Simulation summary

When Ga7AlCd6Pt2Sr4 (I-42m) is calculated with r²SCAN+SOC (remark: doubtful: it includes the strain energy of another functional's geometry), the ΔH_mix relative to Sr2PtCd3Ga4 (P-4m2) and Sr2PtCd3Al4 (P-4m2) is 4.826 meV/atom. We ran HSE on Ga3Al5Cd6Pt2Sr4 (Fmm2) (remark: doubtful) and found that its ΔH_mix relative to Sr2PtCd3Ga4 (P-4m2) and Sr2PtCd3Al4 (P-4m2) is -6.678 meV/atom.